Calculated properties

According to RPBE//rev-vdW-DF2, MoF6* + SiI3* -> MoF5* + SiFI3* on Si-terminated Mo3Si (110) (remark: further bonds break past the saddle) has a barrier height from the separately adsorbed reactants of 1.95 eV.

At the optB88-vdW//rev-vdW-DF2 level, the step in which adsorbed CHCHCHCHC and adsorbed O react to give adsorbed CCHCHCHC and adsorbed OH on Rh(111) (remark: the same calculation in rev-vdW-DF2 missed its lab check) shows a barrier height from the separately adsorbed reactants of 1.42 eV.

According to RPBE//rev-vdW-DF2, the reaction of adsorbed WCl2 with adsorbed H to form adsorbed WCl and adsorbed HCl on the Si-terminated (112) surface of WSi2 in the tetragonal structure has a barrier height from the separately adsorbed reactants of 1.59 eV.

At the r2SCAN+rVV10//rev-vdW-DF2 level, the reaction Co(iPr-amd)2* + H* → Co(iPr-amd)* + HiPr-amd* on Al/Co-terminated CoAl(110) (HiPr-amd: N,N'-diisopropylacetamidine, iPr-amd: N,N'-diisopropylacetamidinate) (remark: the same calculation in rev-vdW-DF2 missed its lab check; the energy of spin polarization is rev-vdW-DF2's; the program warned about an electronic state; may be too high, as its change with spin is borrowed; the slab's lower magnetic state isn't used) shows a barrier height from the separately adsorbed reactants of 2.11 eV.

At the optB88-vdW//rev-vdW-DF2 level, the reaction Ti(N(CH3)2)2Cl* + AlH3Cl* → TiH(N(CH3)2)2Cl* + AlH2Cl* on Al-terminated Al3Ti(110) (remark: the same calculation in rev-vdW-DF2 missed its lab check) shows a barrier height from the separately adsorbed reactants of 0.39 eV.

At the r2SCAN+rVV10//rev-vdW-DF2 level, the elementary step SiBr* + H* → HBr* + Si* on NbSi2(10-12) with Si termination (remark: the same calculation in rev-vdW-DF2 missed its lab check; the saddle has no imaginary mode on a rigid slab) shows a barrier height from the separately adsorbed reactants of 2.01 eV.

According to RPBE//rev-vdW-DF2, the step in which adsorbed CH2CHCHCH2O and adsorbed O react to give adsorbed CH2CHCHCHO and adsorbed OH on Ir(211) has a barrier height from the separately adsorbed reactants of 2.47 eV.

According to RPBE//rev-vdW-DF2, the step in which adsorbed CH3C(C)C(CH)CH2 and adsorbed O react to give adsorbed CH3C(C)C(C)CH2 and adsorbed OH on Ru(10-15) has a barrier height from the separately adsorbed reactants of 1.48 eV.

According to optB88-vdW//rev-vdW-DF2, the reaction of adsorbed Al(N(CH3)2)3 with adsorbed TiCl4 to form adsorbed Al(N(CH3)2)3Cl and TiCl3 on the Al-terminated (110) surface of γ-TiAl (remark: the same calculation in rev-vdW-DF2 missed its lab check) has a barrier height from the separately adsorbed reactants of 0.98 eV.

At the rev-vdW-DF2 level, the reaction TaBr5* + AlI2* → TaBr4* + AlBrI2* on Al-terminated Al3Ta(110) (remark: this method missed its lab check; close to its periodic image, so may depend on the cell's size) shows a barrier height from the separately adsorbed reactants of 0.00 eV.

At the RPBE//rev-vdW-DF2 level, the step in which adsorbed CH3C(CH2)N and adsorbed O react to give adsorbed CH3C(CH)N and adsorbed OH on Co(0001) shows a barrier height from the separately adsorbed reactants of 1.15 eV.

According to rev-vdW-DF2, the reaction Ni(iPr-dad)2* + O* → Ni(CH3CH(CH3)NCHCHNC(CH3)CH3)(iPr-dad)* + OH* on Ni(111) (iPr-dad: 1,4-diisopropyl-1,4-diazabutadiene) (remark: this method missed its lab check; a lower minimum lies just before the saddle) has a barrier height from the separately adsorbed reactants of 0.11 eV.

At the rev-vdW-DF2 level, H* + BF* → B* + HF* on Mo(321) (remark: this method missed its lab check; only an estimate, as no saddle converged) shows a barrier height from the separately adsorbed reactants of 1.68 eV.

At the optB88-vdW//rev-vdW-DF2 level, the reaction Cu(P(CH3)3)(acac)* + H* → Cu(P(CH3)3)* + Hacac* on Cu(111) (Hacac: acetylacetone (enol), acac: acetylacetonate) (remark: the same calculation in rev-vdW-DF2 missed its lab check; the path may rise further; only an estimate, as no saddle converged) shows a barrier height from the separately adsorbed reactants of 0.95 eV.

At the rev-vdW-DF2 level, TiI4* + H* -> TiI3* + HI* on N/Ti-terminated TiN (100) (remark: this method missed its lab check; an adsorbed state has a lower form, perhaps behind a barrier; a lower path, on which other bonds change too, may exist; DFT didn't follow the whole path) shows a barrier height from the separately adsorbed reactants of 0.31 eV.

At the optB88-vdW//rev-vdW-DF2 level, the reaction Ta(CH3O)(NH)* + H* → Ta(NH)* + CH3OH* on N-terminated ε-TaN(10-11) (remark: the same calculation in rev-vdW-DF2 missed its lab check; only an estimate, as no saddle converged) shows a barrier height from the separately adsorbed reactants of 2.69 eV.

According to rev-vdW-DF2, the reaction Rh(acac)(CO)2* + H* → Rh(CO)2* + Hacac* on Al/Rh-terminated RhAl(110) (Hacac: acetylacetone (enol), acac: acetylacetonate) (remark: this method missed its lab check; the saddle is only one stage's, and another may be higher; DFT didn't follow the whole path) has a barrier height from the separately adsorbed reactants of 1.31 eV.

At the r2SCAN+rVV10//rev-vdW-DF2 level, the reaction Mo(NH2)F3* + H* → Mo(NH2)F2* + HF* on Mo/N-terminated β-Mo2N(001) (remark: the same calculation in rev-vdW-DF2 missed its lab check; may include the slab's own magnetism) shows a barrier height from the separately adsorbed reactants of 2.42 eV.

At the optB88-vdW//rev-vdW-DF2 level, the reaction SiI* + H* → HI* + Si* on Ru/Si-terminated CsCl-type RuSi(110) (remark: the same calculation in rev-vdW-DF2 missed its lab check) shows a barrier height from the separately adsorbed reactants of 1.45 eV.

At the r2SCAN+rVV10//rev-vdW-DF2 level, the Al(C2H5)3Cl + NiCl → Al(C2H5)2Cl + Ni(C2H5)Cl reaction with all species adsorbed on Al/Ni-terminated NiAl(110) (remark: the same calculation in rev-vdW-DF2 missed its lab check; only an estimate, as no saddle converged; the top lies below the separated reactants or products) shows a barrier height from the separately adsorbed reactants of -0.04 eV.

At the RPBE//rev-vdW-DF2 level, the surface reaction AlI3(ads) + CuI(ads) → AlI4(ads) + Cu(ads) on Al-terminated θ-CuAl2(001) (remark: further bonds break past the saddle) shows a barrier height from the separately adsorbed reactants of 1.10 eV.

At the rev-vdW-DF2 level, MoCl5(a) + Si(a) → MoCl4(a) + SiCl(a) on tetragonal MoSi2(112) (Si-terminated) (remark: this method missed its lab check; the surface itself rearranges; a lower path, on which other bonds change too, may exist; further bonds break past the saddle) shows a barrier height from the separately adsorbed reactants of 0.83 eV.

At the RPBE//rev-vdW-DF2 level, Al(C2H5)* + H* → C2H6* + Al* on RuAl(100) (Al termination) (remark: a lower minimum lies just before the saddle) shows a barrier height from the separately adsorbed reactants of 1.27 eV.

At the r2SCAN+rVV10//rev-vdW-DF2 level, the reaction Co(Cp)* + H* → Co* + CpH* on Co/Si-terminated CoSi(100) (remark: the same calculation in rev-vdW-DF2 missed its lab check; the energy of spin polarization is rev-vdW-DF2's; may be too high, as its change with spin is borrowed; the saddle is only one stage's, and another may be higher; DFT didn't follow the whole path; the slab's lower magnetic state isn't used) shows a barrier height from the separately adsorbed reactants of 3.36 eV.

At the RPBE//rev-vdW-DF2 level, the reaction Ti(Cp)* + H* → Ti* + CpH* on Si-terminated TiSi(210) (axes b < c < a) (remark: a lower minimum lies just before the saddle; only an estimate, as no saddle converged) shows a barrier height from the separately adsorbed reactants of 2.83 eV.

According to RPBE//rev-vdW-DF2, the Langmuir–Hinshelwood step H2* + Cl* → HCl* + H* on Co/Si-terminated CoSi2(110) has a barrier height from the separately adsorbed reactants of 1.12 eV.